Computed values

When Hg2Mg3Li3 in P-6m2 is calculated with GGA-PBE (remark: doubtful), the average DOS within approximately ±0.4 eV of the Fermi level is 0.337 states/eV per atom.